Calculated properties

[DFT (LDA)] an antiparallel bilayer of PtSe2 midway between AbC AcB and AbC BaC stacking, under a vertical pressure of 8 GPa, sites lettered from the bottom, anions in capitals (remark: not checked against measurements): relative energy (enthalpy) vs. AbC AcB stacking = 102.70 meV per unit cell, interlayer distance between facing atomic planes = 2.342 Å
[DFT (r2SCAN)] polar orthorhombic HfO2 whose cation sites are 12.5% Y and 6.25% Si, with 3.12% of the O sites vacant to compensate, 0 GPa, Hf26Y4Si2O62 quasirandom supercell, single configuration, single domain, 1-axis on the long axis, 3-axis on the polarization vector as defined from cubic fluorite (remark: not checked against measurements; the polar phase is strongly distorted): stiffness matrix element C44 = 59 GPa, stiffness matrix element C55 = 41 GPa, stiffness matrix element C66 = 78 GPa
[DFT (r2SCAN)] HfSi2 in Cmcm, (010) surface, C49 structure, axes c < a < b, 21.9 Å slab, relaxed in the 1×1 cell, cut between atomic planes 1.55 Å apart, with Si outermost on both sides, for the outermost Si atom: outward relaxation relative to the bulk-terminated position = -0.23 Å, magnitude of the lateral shift from the unrelaxed bulk position = 0.00 Å, QTAIM atomic charge = -0.85 e, shortest silicon-hafnium distance = 2.64 Å
[RPBE on r²SCAN geometries] titanium carbide in Fm-3m, cubic, vacancy-mediated silver diffusion, occupying the Ti lattice site, associated with a missing Ti atom (remark: the same calculation in r2SCAN missed its lab check; a lower path may be missing): activation energy of diffusion at a fixed vacancy concentration = 3.19 eV
[rev-vdW-DF2//r²SCAN+rVV10] atomic N on H/Si(100)-(2×1) with a single H bonded to every dimer atom, coverage of 0.85 nm⁻² (remark: not checked against measurements; the gap nearly closes, so it's sensitive to the cell and method; a bond of the surface opens): ΔE_ads (negative means binding) = -4.87 eV, adsorption energy per half N2 molecule consumed, free N2 as reference = 0.28 eV
[r²SCAN-D4//ωB97X-D3(BJ)] the gas-phase ion-pair formation e⁻ + Mg(iPr-amd) → Mg⁺ + iPr-amd⁻ + e⁻, iPr-amd: N,N'-diisopropylacetamidinato (remark: not checked against measurements): thermochemical threshold at 0 K = 8.23 eV
[RPBE//rev-vdW-DF2] CH3CCH* decomposition to CH3CC* + H* over Mo/N-terminated β-Mo2N(001): energy barrier for the surface reaction from the adsorbed initial state = 0.29 eV, ETS relative to the gas-phase reactant = -1.34 eV
[rev-vdW-DF2] clean W(110), ordered monolayer of the thiol C4H10S (R-SH → RS* + ½ H2, R = butyl), grafting density 4.72 molecules/nm², 1 per simulation cell (remark: this kind of calculation missed its lab check): coating thickness t (highest atom of the surface before coating to highest atom of the monolayer, H ignored) = 6.4 Å
[HSE06 ΔSCF on r²SCAN+rVV10 geometries] (101) face of alpha-cristobalite SiO2 carrying 4.9 hydroxyls per square nanometre as single silanols, Co atom (in a molecule with no bond to the surface; bonded to 7 C) of intact adsorbed CoCp(CO)2, surface coverage 0.61 nm⁻² (remark: its lab check passed, but had no case like this; its calibration, in a metal, may not carry over; less sure for a transition metal in a compound): Co 2p3/2 XPS binding energy referred to the vacuum level of the surface before adsorption and calibrated to a single measured peak = 786.86 eV
[RPBE + dilute-defect thermodynamics with r²SCAN vibrations] Al3V in I4/mmm, Al on V's site, D022 structure (remark: not checked against measurements): log10 of the equilibrium defect concentration per lattice site at 400 °C in the stoichiometric crystal = -12.3, log10 of the equilibrium defect concentration per lattice site at 400 °C with 0.2 at.% excess Al = -4.8, log10 of the equilibrium defect concentration per lattice site at 400 °C with 0.2 at.% excess V = -18.0
[r²SCAN with spin–orbit coupling] Sn2Sc in I4_1/amd, tetragonal, crystal structure from r2SCAN: mean Fermi velocity vF = 6.12 ×10⁵ m/s
[rev-vdW-DF2 on r²SCAN+rVV10 geometries] B/P co-doped amorphous silica (3 B and 2 P per 14 Si, Si28B6P4O75 supercell), reaction B-O + NH3 → B-NH2 + H-O of one molecule with one B-O bond, minimum from a search over such bonds (remark: the same calculation in r2SCAN+rVV10 missed its lab check on reaction energies; the glass is a bond-switching model): reaction energy relative to the gas-phase molecule and the pristine glass (negative = exothermic) = -0.68 eV